compound  space group  system  method  remark  result
LiGeSiN3  Cc, #9  -  r²SCAN  -  formation energy -0.87 eV/atom
RbTaNb2O8  P2/c  -  r²SCAN+rVV10  -  density 5.71 g/cm³; energy above competing phases 36 meV/atom; cohesive energy 6.70 eV/atom
Mg2Ta2Mo3Si2N10  R3m, #160  -  r²SCAN  -  density 7.61 g/cm³; energy above competing phases 63 meV/atom; cohesive energy 6.00 eV/atom; states at Fermi level 0.06 per eV per atom
Yb2HfTa2C5  P2/m  interstitial He  r²SCAN  -  binding energy of one added He atom -0.96 eV; volume that one added He atom takes up 3.6 Å³; change of the cell's net moment with one He atom added 0.00 μB
Ni20Zn3B6  Fm-3m, #225  -  r²SCAN  -  formation energy -0.27 eV/atom
Lu3Si2  P4/mbm, #127  -  r²SCAN  the magnetic order is undecided  magnetic moment 0.06 μB/atom
Gd4Cu2O(0 0 1) surface  I4/mmm, #139  -  r²SCAN  -  surface energy 1.05 J/m2
Li5NiCu2Sn3  I-4m2, #119  -  r²SCAN  -  magnetic moment 0.00 μB/atom
ThPt5  F-43m, #216  -  r²SCAN  -  volume 18.0 Å³/atom
CsMn6Ni4As2  I4/mmm, #139  -  r²SCAN  the magnetic order is undecided  magnetic moment 1.97 μB/atom
Fe3AlSb  I4/m, #87  -  r²SCAN  -  density 6.53 g/cm³; energy above competing phases 98 meV/atom; cohesive energy 4.08 eV/atom; states at Fermi level 0.37 per eV per atom
AgCd4Sc(BF4)4F12  P-1, #2  -  HSEsol  -  magnetic moment 0.00 μB/atom